Simulation summary

ScAl (Pm-3m, No. 221), point defect Re_{Al}, chemical-potential range limited by precipitation of the pure elements or by vacancies forming spontaneously, without other compounds as competing phases; optB86b-vdW on r2SCAN geometries (remark: not checked against measurements); solution energy (Sc-rich, Re from bulk Re): -1.06 eV; solution energy (Al-rich, Re from bulk Re): -0.11 eV
NbC (Fm-3m, No. 225), point defect Si_{i}; RPBE on r2SCAN geometries (remark: not checked against measurements; the ideal crystal is unstable in this method); solution energy (against bulk Si): 5.95 eV
IrO2 (P42/mnm), interstitial N, most stable site, N takes a site of O and pushes that atom out, N next to 1 O, host O displaced off the lattice sites, N taken from N2 gas; PBEsol on rescaled r2SCAN geometries (remark: not checked against measurements); solution energy (without zero-point energy): 3.66 eV; solution energy (with zero-point energy from r2SCAN): 3.72 eV
Ni2Al3 (P-3m1, No. 164), N bound to the Ni vacancy, N neighboring 4 Al, incl. Ni vacancy formation, μ_N from N2(g), μ_Ni from pure Ni; r2SCAN+rVV10 on rescaled r2SCAN geometries (remark: not checked against measurements); solution energy (without zero-point energy): 1.45 eV; solution energy (with zero-point energy from r2SCAN): 1.46 eV
TiTaN2 (I4_1/amd, No. 141), point defect Si_{Ta}, ordered alloy; r²SCAN (remark: not checked against measurements); solution energy (against bulk Si and bulk Ta): 2.08 eV
NbB2 (P6/mmm), interstitial Ta; PBEsol on r2SCAN geometries (remark: not checked against measurements); solution energy (against bulk Ta): 11.46 eV
Ni3Si (Pm-3m, No. 221), point defect Rh_{Si}, chemical-potential range limited by precipitation of the pure elements or by vacancies forming spontaneously, without other compounds as competing phases; PBEsol on r2SCAN geometries (remark: not checked against measurements); solution energy (Ni-rich, Rh from bulk Rh): 1.18 eV; solution energy (Si-rich, Rh from bulk Rh): 3.30 eV
HfN (Fm-3m, No. 225), point defect Sb_{N}; PBEsol on r2SCAN geometries (remark: not checked against measurements); solution energy (against bulk Sb and N2): 10.22 eV
NbAl3 (I4/mmm, No. 139), point defect Be_{Al}, lowest-energy inequivalent site, rich limits bounded by the elemental phases or spontaneous vacancy formation, competing compounds not considered; optB86b-vdW on r2SCAN geometries (remark: not checked against measurements); solution energy (Nb-rich, Be from bulk Be): 0.14 eV; solution energy (Al-rich, Be from bulk Be): 0.70 eV
Ni2Si (Pnma, No. 62), point defect Ca_{Ni}, lowest-energy inequivalent site, rich limits bounded by the elemental phases or spontaneous vacancy formation, competing compounds not considered; optB86b-vdW on r2SCAN geometries (remark: not checked against measurements); solution energy (Ni-rich, Ca from bulk Ca): 2.32 eV; solution energy (Si-rich, Ca from bulk Ca): 1.51 eV
TiC (Fm-3m, No. 225), point defect Ta_{i}; PBEsol on r2SCAN geometries (remark: not checked against measurements; it pushes an atom of Ti off its site); solution energy (against bulk Ta): 7.72 eV
TaC (Fm-3m, No. 225), point defect In_{C}; r²SCAN (remark: not checked against measurements); solution energy (against bulk In and diamond): 8.62 eV
Re (P6_3/mmc, No. 194), one oxygen atom captured by a single vacancy, O coordinated by 3 Re, vacancy formation energy included, O referenced to gas-phase O2; r2SCAN+rVV10 on rescaled r2SCAN geometries (remark: not checked against measurements); solution energy (without zero-point energy): 1.14 eV; solution energy (with zero-point energy from r2SCAN): 1.18 eV
an extra Re atom in amorphous Ru72B28, relaxed from the largest voids, mean over sites; PBEsol on r2SCAN geometries (remark: not checked against measurements; a learned potential made the glass); solution energy (against bulk Re): 0.95 eV; solution energy at the easiest hop's saddle (against bulk Re): 2.84 eV
ZrB2 (P6/mmm), Li on Zr's site, rich limits set by the pure elements or spontaneous vacancies, ignoring other compounds; optB86b-vdW on r2SCAN geometries (remark: not checked against measurements; may not be converged with the cell's size); solution energy (Zr-rich, Li from bulk Li): 3.07 eV; solution energy (B-rich, Li from bulk Li): -0.09 eV
ZrN (Fm-3m, No. 225), B bound to the N vacancy, relative to the defect-free crystal, B adjacent to 6 Zr, B2H6 as B source and H2 as by-product, pure N as reservoir for the removed N; RPBE on rescaled r2SCAN geometries (remark: not checked against measurements); solution energy (without zero-point energy): 1.81 eV; solution energy (with zero-point energy from r2SCAN): 1.50 eV